Computed values

With PBEsol ΔSCF on r²SCAN+rVV10 geometries, we obtain for a surface Ir atom (bonded to 9 Ir, and to C and Mo of the adsorbate; 0.2 Å above the adsorbate-free surface's top heavy atom; one of 2 alike) beside intact adsorbed Mo(CO)6 on adsorbate-free Ir(111) (coverage = 0.98/nm2) (remark: its lab check passed, but had no case like this; at best metastable, as a reacted form is lower) a core-level Ir 4f7/2 binding energy (from the Fermi level, calibrated to one measured line) of 60.78 eV and a core-level Ir 4f7/2 binding-energy shift (relative to the substrate's own line) of -0.03 eV.